First-principles data

[RPBE] Σ55 (9-52)[11-2] symmetric tilt grain boundary in bcc W (remark: not checked against measurements): W_sep (work of separation) = 4.35 J m⁻²